[r2SCAN] La3CuSiS7 (P6_3): electron occupation of the 3p subshell per sulfur atom = 4.7, centroid of the occupied S 3p PDOS (E_VBM = 0) = -2.44 eV
[r2SCAN] Co3InB (Pm-3m): σ_abs/V for a small spherical nanoparticle in water at λ = 400–700 nm = 19 μm²/μm³, σ_abs/V for a small spherical nanoparticle in water at λ = 700–1350 nm = 4.0 μm²/μm³
[HSE06] Rb2GeI2Cl2 (I4/mmm): calculated smallest direct band-gap energy Eg,dir = 2.08 eV, calculated band gap including spin-orbit coupling = 2.01 eV, calculated Eg^dir (with SOC) = 2.01 eV
[r²SCAN+U] Ba2YbUO6 (P-1): V/N = 16 Å³ per atom